DFT results

At the r²SCAN + SOC level, orthorhombic MnRhPd₁₄ (No. 38) shows a magnetic anisotropy constant of 0.21 MJ/m³ and a magnetic anisotropy energy of 0.16 meV per magnetic atom. According to r²SCAN + SOC, La4MnOS6 (P63mc) has a magnetic anisotropy constant of -0.014 MJ/m³ and a magnetic anisotropy energy of -0.024 meV per magnetic atom. At the r²SCAN + SOC level, tetragonal TaMn₂Al₅ (No. 139) shows a magnetic anisotropy constant of -0.30 MJ/m³ and a magnetic anisotropy energy of -0.11 meV per magnetic atom. At the r²SCAN + SOC level, tetragonal FeNi₂GaN (No. 123) shows a magnetic anisotropy constant of -0.84 MJ/m³ and a magnetic anisotropy energy of -0.28 meV per magnetic atom. According to r²SCAN + SOC, tetragonal Ta₄FeP (No. 124) has a magnetic anisotropy constant of -2.98 MJ/m³ and a magnetic anisotropy energy of -1.7 meV per magnetic atom. According to r²SCAN + SOC, monoclinic Ni₂RhPt₈ (No. 12) has a magnetic anisotropy constant of 1.66 MJ/m³, a magnetic anisotropy energy of 0.55 meV per magnetic atom, a magnetic anisotropy field of 11 T, a magnetic hardness parameter of 3.71 and a bound on the energy product of 30 kJ/m³. According to r²SCAN + SOC, tetragonal NiPd₃Au₄ (No. 139) has a magnetic anisotropy constant of 0.0007 MJ/m³ and a magnetic anisotropy energy of 0.0006 meV per magnetic atom. According to r²SCAN + SOC, orthorhombic FePd₄Ag (No. 47) has a magnetic anisotropy constant of 0.0035 MJ/m³ and a magnetic anisotropy energy of 0.0020 meV per magnetic atom. At the r²SCAN + SOC level, FeNi15Sb4 (P4/mmm) shows a magnetic anisotropy constant of -0.19 MJ/m³ and a magnetic anisotropy energy of -0.047 meV per magnetic atom. According to r²SCAN + SOC, G-phase Mn₆Ni₁₆Si₇ has a magnetic anisotropy constant of -0.34 MJ/m³ and a magnetic anisotropy energy of -0.12 meV per magnetic atom. According to r²SCAN + SOC, LaFeC2 (Amm2) has a magnetic anisotropy constant of 0.029 MJ/m³ and a magnetic anisotropy energy of 0.010 meV per magnetic atom. At the r²SCAN + SOC level, hexagonal Ta₂FeGa₃ (No. 194) shows a magnetic anisotropy constant of -0.13 MJ/m³ and a magnetic anisotropy energy of -0.070 meV per magnetic atom. At the r²SCAN + SOC level, Co4Ga3Al (P4/mmm) shows a magnetic anisotropy constant of -0.078 MJ/m³ and a magnetic anisotropy energy of -0.011 meV per magnetic atom. At the r²SCAN + SOC level, VCo3In2 (P4/mmm) shows a magnetic anisotropy constant of -0.47 MJ/m³ and a magnetic anisotropy energy of -0.083 meV per magnetic atom. At the r²SCAN + SOC level, monoclinic Rb₂K₂RhO₄ (No. 12) shows a magnetic anisotropy constant of 1.05 MJ/m³ and a magnetic anisotropy energy of 1.2 meV per magnetic atom. At the r²SCAN + SOC level, orthorhombic V₄GaAl (No. 65) shows a magnetic anisotropy constant of 0.018 MJ/m³ and a magnetic anisotropy energy of 0.0023 meV per magnetic atom. At the r²SCAN + SOC level, tetragonal Y₂MnNi₄Ge₃ (No. 115) shows a magnetic anisotropy constant of 0.046 MJ/m³ and a magnetic anisotropy energy of 0.045 meV per magnetic atom. According to r²SCAN + SOC, tetragonal Ni₂RuPt (No. 119) has a magnetic anisotropy constant of -5.74 MJ/m³ and a magnetic anisotropy energy of -0.90 meV per magnetic atom. At the r²SCAN + SOC level, tetragonal Sc₄Co₅Al (No. 123) shows a magnetic anisotropy constant of -0.24 MJ/m³ and a magnetic anisotropy energy of -0.043 meV per magnetic atom. According to r²SCAN + SOC, tetragonal CrRu₅Al₄ (No. 123) has a magnetic anisotropy constant of 0.92 MJ/m³ and a magnetic anisotropy energy of 0.76 meV per magnetic atom. At the r²SCAN + SOC level, tetragonal Nb₅Cr₄Ru (No. 123) shows a magnetic anisotropy constant of -0.098 MJ/m³ and a magnetic anisotropy energy of -0.023 meV per magnetic atom. At the r²SCAN + SOC level, L10 MnIr (P4/mmm) shows a magnetic anisotropy constant of -22.3 MJ/m³ and a magnetic anisotropy energy of -3.8 meV per magnetic atom. At the r²SCAN + SOC level, monoclinic CrTi₂S₄ (No. 12) shows a magnetic anisotropy constant of 0.016 MJ/m³ and a magnetic anisotropy energy of 0.012 meV per magnetic atom. At the r²SCAN + SOC level, tetragonal LiGaV₄O₈ (No. 82) shows a magnetic anisotropy constant of 0.25 MJ/m³ and a magnetic anisotropy energy of 0.057 meV per magnetic atom.